DFT results

MgS [P63mc] / DFT-r2SCAN / static dielectric constant: 6; vs observed: MgS (rock salt, Fm-3m): static permittivity = 11